First-principles data

compound & system & theory & remark & result \\
\hline
two-atom system of uncharged Sr and Cd in free space & lowest-lying state found, measured from the free-atom dissociation limit & scalar-relativistic CCSD(T) & not checked against measurements & V(r = 3 Å) 0.461 eV; V(r = 3.25 Å) 0.183 eV; V(r = 3.5 Å) 0.047 eV \\
Ru(0001) with a terrace F coverage of 1.0 nm⁻² & etch step *RuO2 + *F → RuO2F(g) (the Ru is an adatom, and takes F from the terrace), 1.01 nm² supercell & RPBE//r2SCAN+rVV10 & not checked against measurements; a higher saddle may lie on the way; the open-shell product is less sure & effective barrier including desorption, defined as the largest rise from any state to a later state 3.18 eV \\
amorphous In-Ga oxide (In:Ga = 1:1) & Ga atom (bonded to 4 O; 2.95 Å from the defect) at an O vacancy holding two H (charge +2; as one H on metal and a hydroxyl; the missing O was bonded to 1 In and 2 Ga; nearest metals Ga at 1.6 Å, In at 2.1 Å, Ga at 2.7 Å, Ga at 3.0 Å and In at 3.2 Å) & LAK on r2SCAN geometries & such values missed their lab check; a learned potential made the glass & NQCC C_Q for Ga-71 9.1 MHz \\
the gas-phase reaction Pd(iPr-amd)2 → Pd(iPr-amd) + iPr-amd & iPr-amd: N,N'-diisopropylacetamidinato & ωB97M(2)//PBE0-D3(BJ) & not checked against measurements & ΔH$_{diss}$(298 K) of the bond 340.4 kJ mol⁻¹ \\
TaCl5 adsorbed on α-quartz SiO2(0001) with 9.7 geminal silanols per nm² & coverage 0.70 per nm², intact & r2SCAN+rVV10 & - & energy cost of deforming the surface to its adsorbed geometry 0.41 eV; ΔE$_{def}$ of the adsorbate 0.46 eV; E$_{int}$ between the deformed adsorbate and surface -1.90 eV; dispersion component of the adsorption energy from the nonlocal correlation functional -0.44 eV; adsorption-induced change in zero-point energy 0.02 eV; maximum adsorbate vibrational wavenumber (harmonic approximation) 406 cm⁻¹ \\
gaseous TiO(OH) & name: hydroxooxotitanium & ωB97M-V without VV10//ωB97X-D3(BJ) & - & magnitude of the dipole moment 4.06 D \\
the reaction Co(CH3CH(CH2)NC(CH3)NCH(CH3)CH3)(iPr-amd)* → Co(iPr-amd)* + CH3CH(CH2)NC(CH3)NCH(CH3)CH3* on Co/Si-terminated CoSi(100) & iPr-amd: N,N'-diisopropylacetamidinate & optB88-vdW//rev-vdW-DF2 & this method puts whole depositions too far uphill & ΔE$_{r}$ (each adsorbed species calculated separately) -0.58 eV \\
the reaction Al(CH3)I* → Al(CH3)* + I* on Mo(110) & - & optB88-vdW//rev-vdW-DF2 & the same calculation in rev-vdW-DF2 missed its lab check; an adsorbate has partly split; a pose with a barely broken bond is lower; an earlier saddle may be higher; the top lies below the separated reactants or products & transition-state energy relative to the adsorbed reactant -0.04 eV \\
Zn/Hf co-substituted wurtzite GaN with cation-site fractions of 4.17% Zn and 4.17% Hf & zero stress, single Ga$_{44}$Zn$_{2}$Hf$_{2}$N$_{48}$ SQS, lowest-energy unconstrained switching path found, 48 f.u. reversed & LDA & not checked against measurements & ferroelectric switching energy barrier 117.1 meV per formula unit \\
amorphous In-Ga-Zn oxide (In:Ga:Zn = 1:2:1) & In atom (neighbours O at 2.10, 2.11, 2.19, 2.19 and 2.21 Å; nearest metal Ga at 2.88 Å; 2.4 Å from the defect) at an O vacancy holding one H (charge 0; as H on metal; the missing O was bonded to 3 In and 1 Ga; nearest metals Ga at 2.2 Å, In at 2.4 Å, In at 2.5 Å, In at 2.6 Å and Zn at 3.1 Å) & r²SCAN & not checked against measurements; a learned potential made the glass; it may ionize in a larger cell; this method's Ga and In couplings were 30 to 70% too small in two measured radicals; the isotropic part lacks core polarization; this form is never the stable one in HSE06 & ¹¹⁵In isotropic hyperfine coupling constant 256 MHz; smallest-magnitude principal value of the ¹¹⁵In hyperfine tensor 254 MHz; principal hyperfine parameter A$_{ii}$ of ¹¹⁵In (second largest in magnitude) 254 MHz; principal value of A(¹¹⁵In) with the largest magnitude 260 MHz \\
Nb single atom on free-standing 1L h-BN with a four-atom vacancy cluster (one N plus three neighbours) terminated by 6 H, one per rim atom & adsorption site, 74-atom periodic sheet & HSE06+rVV10 on r2SCAN+rVV10 geometries & - & absolute HOMO level on the vacuum scale, atom side -4.12 eV; lowest unoccupied eigenvalue aligned to the electrostatic vacuum potential on the atom's side -1.85 eV \\
HfO$_{2}$ (amorphous, 6.7 surface OH per nm²) & C atom (bonded to 2 H and 2 C) of intact adsorbed EtCOOH, θ = 0.84 nm⁻² & r2SCAN ΔSCF on r2SCAN+rVV10 geometries & not checked against measurements; one small patch, and a learned potential made the glass & core-level C 1s binding-energy shift (relative to C bonded to 2 H and 2 C in gaseous EtCOOH) -0.87 eV; initial-state part of the C 1s shift (relative to C bonded to 2 H and 2 C in gaseous EtCOOH) 0.39 eV; final-state (screening) part of the C 1s shift (relative to C bonded to 2 H and 2 C in gaseous EtCOOH) -1.26 eV \\
gas-phase reaction ScCl2(OH) → ScCl2 + OH & - & PBE0-D3(BJ) & - & reactant Sc-O distance to the leaving group 1.825 Å; total Wiberg-Mayer bond order to the dissociating ligand 1.05; relaxed stretching force constant of the bond being broken 413 N/m; q$_{Bader}$(leaving ligand) in the reactant -0.65 e; D$_{e}$ (frozen fragment geometries) 532 kJ mol⁻¹ \\
Si(110) with a single fluorine atom chemisorbed on each first-layer silicon atom & etch step (*Si)SiF3 → *SiF + SiF2(g) (SiF2 leaving; once the site has reacted with 2 F2), cell area 1.25 nm² & HSE06-D3(BJ)//r2SCAN+rVV10 & r2SCAN+rVV10 missed its lab check on desorption; may include the relief of strain in an etched pit & reaction energy to separated products 1.17 eV; desorption energy of the gas-phase product 0.23 eV \\
amorphous HfO$_{2}$/amorphous InGa$_{3}$Zn$_{2}$O$_{8}$ heterostructure & O atom (bonded to 2 Ga at 1.79 to 2.01 Å and 1 In at 2.14 Å; 3.7 Å from the defect's centre; 2.4 Å into the amorphous InGa3Zn2O8 from the interface) at an O vacancy (charge 0; 4.1 Å into the amorphous InGa3Zn2O8 from the interface) in a stack & PBEsol ΔSCF on HSE06 geometries & atoms' shifts narrowly missed their lab check; one small model of the interface; includes a wider rearrangement of the stack & O 1s core-level shift relative to the same atom in the defect-free structure -0.35 eV; contribution of initial-state effects to the oxygen 1s XPS shift compared with the same atom without the defect -0.12 eV; O 1s ΔBE, final-state part (with defect minus without, same atom) -0.23 eV \\
amorphous In-Ga-Zn oxide (In:Ga:Zn = 5:1:6) & O atom (bonded to 1 In and 3 Zn; 2.92 Å from the defect) at an O vacancy holding one H (charge +1; as H on metal; the missing O was bonded to 2 In and 2 Zn; nearest metals Zn at 2.0 Å, In at 2.3 Å, Zn at 2.4 Å, In at 2.5 Å and Zn at 2.9 Å) & r²SCAN & not checked against measurements; a learned potential made the glass; without the cell's charged background, about 0.2 eV higher per unit of positive charge; with the core hole its sign may differ & initial-state ΔBE(O 1s) vs. the O mean in the defect-free film 0.31 eV; O 1s binding energy shift without final-state effects, relative to the same atom in the absence of the defect -0.11 eV \\
the aqueous cleavage of the Si-F bond of SiH3-F by water (helped by HF) & 3 further explicit waters, etchant at 1 mol/L, an alternative to the lowest path found, associative path & ωB97M-V/C-PCM//B3LYP-D4 & this method missed its lab check & effective activation Gibbs energy at 25 °C (maximum rise above the lowest preceding minimum, reactants included) 74.2 kJ mol⁻¹ \\
monoclinic P21/c HfO$_{2}$ with 12.5% cation-site Y doping and 3.12% of O sites vacant for charge compensation & coherent with the (111) plane of the polar phase at +2% biaxial strain, in its own most stable orientation, one SQS supercell (Hf$_{28}$Y$_{4}$O$_{62}$) & LDA & not checked against measurements & mean static dielectric constant at fixed strain 18.0; static ε^S$_{33}$ in the film frame, long axis at ~55° and twofold axis at ~55° to the film normal, normal within the obtuse monoclinic angle 18.4; ⟨ε$_{∞}$⟩ 4.98; ε$_{min}$^S (static, smallest principal value) 15.8; intermediate principal clamped static permittivity ε^S 18.6; highest principal static relative permittivity at constant strain 19.6 \\
the gas-phase ligand exchange InCl3 + Al(CH3)3 → In(CH3)Cl2 + Al(CH3)2Cl & - & ωB97X-D3(BJ) & - & r_In–C (new bond in product 1) 2.11 Å; MBO(In–C) for the new bond in the first product 1.08; Hirshfeld stockholder charge on the first product's indium atom 0.64 e; length of the newly formed Al–Cl bond in the second product 2.11 Å; second-product Mayer bond order for the newly created Al–Cl bond 1.14; Al Hirshfeld charge (product 2) 0.58 e \\
gas-phase reaction Si(nPr)Cl3 + HF → Si(nPr)FCl2 + HCl & - & transition-state theory on PBE0-D3(BJ) & not checked against measurements; the barrier from the reactants' complex may be much higher & log10 k$_{eff}$ (s⁻¹) per molecule at 100 Pa co-reactant pressure and 200 °C -10.0; log10 k$_{eff}$ (s⁻¹) per molecule at 100 Pa co-reactant pressure and 300 °C -7.8; log10 k$_{eff}$ (s⁻¹) per molecule at 100 Pa co-reactant pressure and 400 °C -6.2 \\
bixbyite In$_{2}$O$_{3}$ & In-site Na (Na$_{In}$), charge -2, on the In site with 6 O at 2.18 Å, atom: O with 3 In at 2.07 to 2.16 Å and 1 Na at 2.34 Å, 2.3 Å from the defect & r²SCAN & - & net Bader charge on O in the ground state -1.29 e; defect-induced change in the Bader charge on oxygen 0.00 e \\
polar orthorhombic (Pca21) HfO2 with Ti on 6.25% of the cation sites & clamped to the polar phase's (001) plane at -3% biaxial strain, in its own lowest orientation, one quasi-random Hf30Ti2O64 cell & GGA-PBEsol & not checked against measurements & smallest of the three pseudocubic lattice parameters 4.849 Å; intermediate edge length of the pseudocubic cell 5.062 Å; longest pseudocubic lattice constant 5.270 Å \\
AlB2-type B$_{2}$Zr & relaxed using the r2SCAN functional & HSE06 + Boltzmann transport with a constant relaxation time & the same calculation in r2SCAN missed its lab check on Hall coefficients for a constant mean free path & ordinary low-field Hall coefficient R$_{H}$ for B ∥ a at 295 K (negative for electrons) -21.1 ×10⁻¹⁰ m³/C; ordinary Hall coefficient R$_{0}$ in the low-field limit (T = 295 K, H ∥ c, negative for electrons) -12.8 ×10⁻¹⁰ m³/C; orientationally averaged weak-field ordinary Hall coefficient at 295 K -18.3 ×10⁻¹⁰ m³/C \\
CaMgSi$_{2}$O$_{6}$ glass & reaction Si-O + H2O → Si-OH + H-O of one molecule with one Si-O bond, at one 1.59 Å bond picked as typical, with the attacked Si bonded to 4 O, and the leaving O to 1 Si and 2 Ca at angles of 129° and 130° to the bond, before the molecule comes & r2SCAN+rVV10 & a learned potential made the glass & net Bader charge of the silicon atom under attack 3.23 e; Bader charge q(O) of the leaving atom -1.58 e \\